[r²SCAN+rVV10] BaScSb (space group No. 139): L* value = 67, a* (CIELAB colour) = -3, CIE 1976 b* coordinate = 2, CIELAB chroma = 4
[r²SCAN+U+rVV10] MnSn2Cl6 (space group No. 136): average Bader volume of Mn = 11.5 Å3, average Bader volume of Sn = 22.4 Å3, average Bader volume of Cl = 32.6 Å3
[DFT-r2SCAN] RbPd2O3 (space group No. 166): electron effective mass in the ab plane = 3.5 m₀, electron effective mass along the c axis = 28 m₀
[DFT-r2SCAN] La6CoIr (space group No. 148): cohesive energy including spin-orbit coupling = 4.49 eV/atom
[r²SCAN+rVV10] KGaI4 (space group No. 14): occupied I 5p band center relative to the valence band maximum = -1.36 eV
[r²SCAN+U] FrCr(CO3)2 (space group No. 148): site-averaged Cr spin moment (incl. induced contributions) = 3 μB
[r²SCAN+rVV10] Rb2Li2SeS (space group No. 99): electron DOS mass mde = 0.32 m₀, effective density of states at the conduction band edge at 300 K = 4.5e+18 cm^-3, energy separation to the next conduction band = 0.47 eV, hole effective mass = 1.4 m₀, DOS effective mass m*_DOS (holes) = 2.9 m₀, effective density of states for holes at T = 300 K = 1.3e+20 cm^-3
[DFT-r2SCAN] CaPtZnSi2 (space group No. 119): average Bader volume of Ca = 13.0 Å3, average Bader volume of Pt = 24.3 Å3, average Bader volume of Zn = 13.8 Å3, average Bader volume of Si = 17.5 Å3
[r²SCAN+U shifted to the HSE06 gap] MgTi2O4 (space group No. 1): long-wavelength refractive index = 2.15, clamped-ion dielectric permittivity ε(∞) = 4.64, index of refraction n for 589 nm light = 2.44, long-wavelength birefringence = 0.158, optical anisotropy Δn (589 nm) = 0.344, direct absorption onset at α = 1 μm⁻¹ = 2.29 eV
[DFT-r2SCAN] Mg3Cu2Al7 (space group No. 166): bulk modulus B = 79 GPa
[DFT-r2SCAN] KNaAl2O(AsO4)2 (space group Pnma): shear modulus of elasticity = 42.3 GPa, Young's modulus E = 106 GPa, Poisson's ratio = 0.25, D_calc = 3.53 g/cc, modulus of hydrostatic compression = 64.7 GPa, AU = 0.94
[DFT-r2SCAN] RbPdPu2S4 (space group No. 63): μ0M = 0.53 T, spin polarization of the density of states at the Fermi level = 83 %
[r²SCAN+rVV10] (H3O)2GeF6·2H2O (space group No. 14): electron mass 17° off the a-axis = 0.58 m₀, electron m* (∥ b) = 0.60 m₀, electron effective mass me* at 17° from the (001) normal = 0.62 m₀
[DFT-HSE06] MnPtO4 (space group No. 65): max. abs. magnetic moment per Mn atom (within atomic spheres) = 2.64 μB
[DFT-r2SCAN] Ba3AgSb2O9 (space group No. 164): intraband plasma frequency = 1.18 eV, Fermi-surface rms average of vF = 3.12 ×10⁵ m/s, electrical resistivity times electron MFP = 111 ×10⁻¹⁶ Ω m², minimum plasma energy ħω_p = 0.18 eV, maximum Drude plasma frequency = 1.44 eV, ρ0λ along the best axis = 74.9 ×10⁻¹⁶ Ω m²
[r²SCAN+rVV10] C12H12CdI2N6 (space group P-1): elastic stiffness C45 = -5.5 GPa, elastic stiffness C46 = 2.1 GPa, elastic stiffness C56 = -0.8 GPa